Computed values

monoclinic ordered Cs₀.₅K₁.₅MgSn [Pm] was studied in r2SCAN, where its zz component of the Cs electric-field-gradient tensor in its principal axis system equals -5.06 ×10²¹ V/m², its ηQ(Cs) equals 0.20, its absolute value of the nuclear quadrupole coupling constant of cesium equals 0.420 MHz, its highest ν_NQR(Cs) equals 0.090 MHz, its zz component of the Mg electric-field-gradient tensor in its principal axis system equals -4.03 ×10²¹ V/m² and its ηQ(Mg) equals 0.07.
ScRuPdAl [P4mm] was studied in r2SCAN, where its zz component of the Al electric-field-gradient tensor in its principal axis system equals -0.23 ×10²¹ V/m², its ηQ(Al) equals 0.00, its absolute value of the nuclear quadrupole coupling constant of aluminum equals 0.833 MHz and its highest ν_NQR(Al) equals 0.250 MHz.
Within r2SCAN, monoclinic AgBaO₆Se₂ [C2/c] is found to have a zz component of the Se electric-field-gradient tensor in its principal axis system of -34.5 ×10²¹ V/m² and a ηQ(Se) of 0.12.
Within r2SCAN+U, tetragonal F₆Mn₄O [P4₂/nmc] is found to have a zz component of the Mn electric-field-gradient tensor in its principal axis system of -6.56 ×10²¹ V/m², a ηQ(Mn) of 0.14, an absolute value of the nuclear quadrupole coupling constant of manganese of 52.3 MHz, a highest ν_NQR(Mn) of 15.6 MHz, a zz component of the O electric-field-gradient tensor in its principal axis system of -0.72 ×10²¹ V/m² and a ηQ(O) of 0.00.
ZrTa2Te6 [C2/m] was studied in r2SCAN+rVV10, where its zz component of the Zr electric-field-gradient tensor in its principal axis system equals -5.92 ×10²¹ V/m², its ηQ(Zr) equals 0.47, its absolute value of the nuclear quadrupole coupling constant of zirconium equals 25.2 MHz, its highest ν_NQR(Zr) equals 7.28 MHz, its zz component of the Ta electric-field-gradient tensor in its principal axis system equals -18.3 ×10²¹ V/m² and its ηQ(Ta) equals 0.26.
Within r2SCAN, monoclinic AgCa₄Rh [C2/c] is found to have a zz component of the Rh electric-field-gradient tensor in its principal axis system of -10.3 ×10²¹ V/m², a ηQ(Rh) of 0.22, a zz component of the Ag electric-field-gradient tensor in its principal axis system of 3.55 ×10²¹ V/m² and a ηQ(Ag) of 0.56.
Within r2SCAN, MoMn2Pt9 [P4/mmm] is found to have a zz component of the Mn electric-field-gradient tensor in its principal axis system of 0.48 ×10²¹ V/m², a ηQ(Mn) of 0.00, an absolute value of the nuclear quadrupole coupling constant of manganese of 3.85 MHz and a highest ν_NQR(Mn) of 1.15 MHz.
Within r2SCAN, orthorhombic Cu₂GaZn [Pmmn] is found to have a zz component of the Cu electric-field-gradient tensor in its principal axis system of 0.52 ×10²¹ V/m², a ηQ(Cu) of 0.79, an absolute value of the nuclear quadrupole coupling constant of copper of 2.76 MHz, a highest ν_NQR(Cu) of 1.52 MHz, a zz component of the Zn electric-field-gradient tensor in its principal axis system of -0.31 ×10²¹ V/m² and a ηQ(Zn) of 0.94.
Within r2SCAN, orthorhombic AgCrGeSe₃ [Cmcm] is found to have a zz component of the Ag electric-field-gradient tensor in its principal axis system of -14.7 ×10²¹ V/m², a ηQ(Ag) of 0.04, a zz component of the Cr electric-field-gradient tensor in its principal axis system of 5.81 ×10²¹ V/m², a ηQ(Cr) of 0.19, an absolute value of the nuclear quadrupole coupling constant of chromium of 21.1 MHz and a highest ν_NQR(Cr) of 10.6 MHz.
orthorhombic B₆Co₂IrY₂ [Cmmm] was studied in r2SCAN, where its zz component of the Y electric-field-gradient tensor in its principal axis system equals -5.93 ×10²¹ V/m², its ηQ(Y) equals 0.67, its zz component of the Co electric-field-gradient tensor in its principal axis system equals -2.60 ×10²¹ V/m², its ηQ(Co) equals 0.54, its absolute value of the nuclear quadrupole coupling constant of cobalt equals 26.4 MHz and its highest ν_NQR(Co) equals 5.48 MHz.
Within r2SCAN, tetragonal CIrLa₂Pd [P4/mmm] is found to have a zz component of the La electric-field-gradient tensor in its principal axis system of -27.3 ×10²¹ V/m², a ηQ(La) of 0.28, an absolute value of the nuclear quadrupole coupling constant of lanthanum of 136 MHz, a highest ν_NQR(La) of 28.9 MHz, a zz component of the Pd electric-field-gradient tensor in its principal axis system of 1.83 ×10²¹ V/m² and a ηQ(Pd) of 0.00.
Sc6SbP2Se3 [C2/m] was studied in r2SCAN, where its zz component of the Sb electric-field-gradient tensor in its principal axis system equals -1.55 ×10²¹ V/m², its ηQ(Sb) equals 0.09, its absolute value of the nuclear quadrupole coupling constant of antimony equals 20.3 MHz, its highest ν_NQR(Sb) equals 6.08 MHz, its zz component of the P electric-field-gradient tensor in its principal axis system equals -0.40 ×10²¹ V/m² and its ηQ(P) equals 0.38.